Computed values

- NbWS4 [Pm]: SevenNet-l3i5 (machine-learned potential) (remark: doubtful: it includes the strain energy of another functional's geometry) formation energy per atom -0.89 eV per atom
- GeSi2C2Sn [I-4m2], (100) face, thickness t = 6.9 Å: r2SCAN work function 4.58 eV
- Y3Al2 [P42/mnm], (100) surface, 4.1 Å film: PBE mean nearest-neighbour distance 2.966 Å, film thickness t from the outermost nuclear positions 3.506 Å, shortest nearest-neighbor distance 2.750 Å
- TiSe [Pnma], (001) surface, 9.3 Å film: PBE (remark: doubtful: it includes the strain energy of another functional's geometry) γ_surf 1.26 J/m²